HSE06 on r2SCAN geometries predicts that an H atom (neighbours Zn at 1.58 Å (which has 3 O), In at 2.24 Å (3 O); nearest O at 2.40 and 2.73 Å) at an O vacancy with one H 3.7 Å away (charge -1; as H on metal; the missing O was bonded to 2 In and 2 Zn; the metals nearest to the vacant site are Zn at 1.8 Å, In at 2.0 Å, Zn at 2.3 Å, In at 2.7 Å and In at 3.4 Å) in amorphous oxide with a metal composition of In:Ga:Zn = 5:1:6 (remark: such values missed their lab check, which had only other elements; a learned potential made the glass; it may ionize in a larger cell; metals trap two of the electrons, and in HSE06 such forms are almost never as stable as charge +1) has a ²H quadrupole coupling C_Q (eQV_zz/h) of 0.058 MHz and an EFG asymmetry parameter η of 0.30.
collision-limit rate theory on PBE0-D3(BJ)//ωB97X-D3(BJ) predicts that the gas-phase ligand exchange ZnCl2 + Al(N(CH3)2)3 → Zn(N(CH3)2)Cl + Al(N(CH3)2)2Cl (remark: not checked against measurements; no saddle was found, and the real rate may be far lower; the pair may be trapped as a complex) has a log10 of an upper bound on the high-pressure-limit rate coefficient in cm³ molecule⁻¹ s⁻¹ at 100 °C of -11.9, a log10 of an upper bound on the high-pressure-limit rate coefficient in cm³ molecule⁻¹ s⁻¹ at 200 °C of -11.0, a log10 of an upper bound on the high-pressure-limit rate coefficient in cm³ molecule⁻¹ s⁻¹ at 300 °C of -10.4 and a log10 of an upper bound on the high-pressure-limit rate coefficient in cm³ molecule⁻¹ s⁻¹ at 400 °C of -10.0.